Computed values

## InVP2I2 (space group P-6m2), +0.5% biaxial strain in the (0001) plane
MS2 results
density of states within about 0.2 eV of the Fermi level: 0.396 states/eV per atom

## Ge3Sn (space group R3m, rhombohedral)
PBE results
density of states within about 0.2 eV of the Fermi level: 0.076 states/eV per atom

## In3GaN3As (space group Pm, monoclinic), -2.4% uniaxial strain along [100]
r²SCAN results
density of states within about 0.2 eV of the Fermi level: 0.093 states/eV per atom
energy relative to the unstrained cell: 5.678 meV/atom
uniaxial stress, positive in tension: -4.294 GPa

## ZrMoN2 (space group P-6m2), at 7.5 GPa
LDA results
density of states within about 0.2 eV of the Fermi level: 0.550 states/eV per atom